compound; symmetry; case; theory; volume per atom [A^3/atom]
Zn2ScAl3O8; R-3m; -0.8% biaxial strain in the (0001) plane; CHGNet 0.3.0 (machine-learned potential); 10.2